DFT results

When Sr3BaO8 (Fmmm) is calculated with LDA (remark: doubtful: it includes the strain energy of another functional's geometry), the SrO2–BaO2 mixing energy (Immm endmembers as reference) is 9.150 meV/atom.